crystal & symmetry & case & measured & method & result \\
\hline
GaAl₃O₆ & R3 & +5.4% shear strain between [11-20] and [0001] & - & PBEsol & direction-averaged hole mass m_h (harmonic mean) 1.832 mₑ; total energy per atom referenced to zero strain 9.780 meV/atom; shear stress 6.546 GPa \\
Co₅Ni₃Ge₄ & Pmm2 & - & - & AM05 & net spin moment 0.06 μB/atom \\
HgZnTe₂ & P3m1 & - & - & PBE & ΔE_f -0.29 eV per atom \\
zincblende CdTe & - & +1.5% biaxial strain in the (001) plane, other dimensions held & unstrained CdTe (β, F-43m): band gap 1.44 eV (300 K) & HSE06@PBE & computed energy gap 1.22 eV \\